Computed values

PET-OMat-S (machine-learned potential) run on NiRu3Co4Si3Ge [Pm, #6] (remark: doubtful: the cell and its end members may not have kept one structure) finished: enthalpy of mixing ΔH_mix from the Pm end members Ru4Co4Si3Ge and Ni4Co4Si3Ge = 5.715 meV/atom